Computed values

Compound & Space group & Case & Theory & Result \\
\hline
ScPtGa & P6$_{3}$/mmc, hexagonal & - & BEEF-vdW & DOS near E$_{F}$ (about ±0.2 eV) 0.431 states/eV per atom \\
ScTa$_{3}$Zr$_{2}$ & P$\bar{6}$2m, hexagonal & constrained to the ScHf$_{3}$Zr$_{2}$ lattice & sX-LDA & computed band gap 0.0 eV \\